Calculated properties

Q: What does r2SCAN+U, scaled to measurement give for LiMgZnBeScSe5 (P1) (ion: Mn2+)?
A: The r²SCAN+U emission energy Eem of Mn²⁺ is 1.78 eV.

Q: What does r2SCAN+U, scaled to measurement give for Sr3CaTa2O9 (P21/c, #14) (ion: Mn2+)?
A: The r²SCAN+U emission energy Eem of Mn²⁺ is 1.83 eV.

Q: What does r2SCAN+U, scaled to measurement give for NaSrLaW3O12 (I-4, #82) (ion: Mn2+)?
A: The r²SCAN+U emission energy Eem of Mn²⁺ is 2.27 eV.

Task: estimate the r2SCAN+U, scaled to measurement result for verneite (Na2Ca3Al2F14).
Answer: r²SCAN+U emission energy Eem of Mn²⁺ 2.40 eV